Computed values

MgHfCoGa (space group F-43m) by r2SCAN-L => D(E) averaged from about 0.2 eV below to about 0.2 eV above EF 0.615 states/eV per atom, average electron speed at the Fermi level 2.918 10⁵ m/s
HgZnCdSe₃ (space group Cc), uniaxial strain ∥ [010]: +2% by HSE06 hybrid DFT => unit-cell edge length a 7.274 Å, b lattice parameter 13.02 Å, c lattice constant 7.265 Å, ρ_calc 6.262 g/cm^3, mean nearest-neighbour distance 2.541 Å, shortest Zn nearest-neighbour distance 2.475 Å
D022 Mn₃Ge by r2SCAN meta-GGA (remark: not the ground state; doubtful) => total magnetic moment per atom 1.30 μ_B/atom [measured: saturation moment per atom = 0.23 μB (D0_22, 298 K, composition Mn3.4Ge)]
MoO₂ (space group Fm-3m) by DFT (PBEsol) => total magnetic moment per atom 0.67 μ_B/atom
Al₃PSb₂ (space group Imm2), +3% equibiaxial strain in (001) by DD-r2SCANH => calculated minimum direct band gap 1.671 eV
As₂Sb₂S₃Se₃ (space group R3m) by TM => reciprocal of the direction-averaged inverse hole effective mass 0.638 m₀
La₃LuO₆ (space group P3m1), uniaxial strain ∥ [0001]: +2.4% by r2SCAN meta-GGA => unit-cell edge length a 3.831 Å, c lattice constant 12.34 Å, ρ_calc 7.277 g/cm^3, mean nearest-neighbour distance 2.355 Å, shortest Lu nearest-neighbour distance 2.174 Å, longest Lu–X distance (X = first-shell neighbor) 2.252 Å
Mg₂In₃GaO₈ (space group R-3m) by DFT (PBEsol) (remark: without LO-TO splitting) => highest phonon wavenumber at q = 0 (without LO–TO splitting) 607 cm-1
Ca2CdTe2S (space group Immm) by DFT (PBEsol) => E_f -1.30 eV/atom
NiGaP (space group F-43m) by DFT (PBEsol) => bulk modulus B 139 GPa
Co2FeSi (space group Fm-3m) by PBEsol+DMFT => largest screened d-shell local moment in the paramagnetic phase 2.518 μB, highest instantaneous on-site magnetic moment of the d electrons 2.724 μB
Ga₅PAs₂Sb₂ (space group Imm2) by DFT (PBEsol) => wavenumber of the lowest-lying optical phonon at the Brillouin zone centre (negative if imaginary) 50.42 cm-1
InAl₃N₂As₂ (space group Cm) by MACE-MPA-0 (machine-learned potential) (remark: doubtful: it relaxed to a cell whose proportions differ from the given one's by over 8%) => wavenumber of the lowest-lying optical phonon at the Brillouin zone centre (negative if imaginary) 31.97 cm-1
alpha-PbO2-type SnO₂, (001)-plane biaxial strain: +2.4%, cell clamped out of plane by r2SCAN meta-GGA => static εr 12.5 [measured: unstrained SnO2 (cassiterite, P42/mnm): static permittivity = 14 (natural mineral grains)]
Hf3TaN (space group Pm-3m) by MACE-MPA-0 (machine-learned potential) => polycrystalline P-wave velocity 4.306 km s⁻¹, polycrystalline transverse sound velocity 2.120 km s⁻¹, Debye temperature ΘD from the average sound velocity 273.5 K
Co₃Si (space group Pm-3m) by HSE12s => mean atomic volume 11.8 Å³ per atom
L12 Ni₃Fe (space group Pm-3m), uniaxial strain ∥ [110]: -1% by EAM (force field) (remark: without LO-TO splitting) => highest phonon wavenumber at q = 0 (without LO–TO splitting) 316 cm-1
YIn₂AlN₄ (space group Pmm2) by PET-OMAD-S (machine-learned potential) => bulk modulus B 134 GPa
Pt₂Co₅NiGe₄ (space group Fmm2) by DFT (PBEsol) => mean bond length at the Co site for 9-fold coordination 2.523 Å
MgCu2O4 (space group I41/a) by r2SCAN+D3(BJ) => mean atomic volume 9.5 Å³ per atom
Tl4I3Cl (space group Cm) by rVV10 => electron effective mass m* 0.32 m₀
HfB (space group Cmcm), lattice fixed to that of NbB by DFT-LDA => D(E) averaged from about 0.2 eV below to about 0.2 eV above EF 0.600 states/eV per atom, average electron speed at the Fermi level 4.361 10⁵ m/s
SrNiAgSi₂ (space group F222) by PBEsol+DMFT => largest screened d-shell local moment in the paramagnetic phase 0.112 μB, highest instantaneous on-site magnetic moment of the d electrons 0.982 μB, ratio of the quasiparticle effective mass to the band mass 1.217
WO₃ (space group P-42₁m), -1.5% equibiaxial strain in (001) by DFT (PBEsol) (remark: doubtful: the cell's symmetry or starting geometry may have kept it from a lower structure) => wavenumber of the lowest-lying optical phonon at the Brillouin zone centre (negative if imaginary) -153.7 cm-1
TaF₄ (space group Fmmm) by rVV10 (remark: doubtful: it relaxed to a cell whose proportions differ from the given one's by over 8%) => D(E) averaged from about 0.4 eV below to about 0.4 eV above EF 0.565 states/eV per atom, highest zone-center phonon frequency of the computed cell 596.8 cm-1
Ta₃W₆NbNi₂ (space group Immm), lattice fixed to that of Ta₃W₆NbMo₂ by PET-OMat-S (machine-learned potential) (remark: without LO-TO splitting) => highest phonon wavenumber at q = 0 (without LO–TO splitting) 233 cm-1
In₂GaAl₂N₅ (space group R3m) by r2SCAN meta-GGA (remark: without LO-TO splitting) => highest phonon wavenumber at q = 0 (without LO–TO splitting) 836 cm-1
VCr₂S₆ (space group P-31m) by rVV10 => total magnetic moment per atom 0.57 μ_B/atom
La₂CoSn (space group R3m), (11-20)-plane biaxial strain: +1.6%, cell clamped out of plane by r2SCAN meta-GGA => D(E) averaged from about 0.2 eV below to about 0.2 eV above EF 0.918 states/eV per atom, average electron speed at the Fermi level 2.225 10⁵ m/s, strain energy per atom 3.122 meV/atom, ⟨σ∥⟩ (tension positive) 1.094 GPa
Mg₃Cu₂Se₅ (space group R-3m) by HSE06 hybrid DFT => D(E) averaged from about 0.2 eV below to about 0.2 eV above EF 0.609 states/eV per atom
MgCd3S4 (space group R3m), -4.5% biaxial strain in the (10-10) plane, other dimensions held by r2SCAN meta-GGA => strain energy per atom 45.70 meV/atom, ⟨σ∥⟩ (tension positive) -7.165 GPa
In5P2As3 (space group I-4m2) by PET-OMat-S (machine-learned potential) => mean atomic volume 28.3 Å³ per atom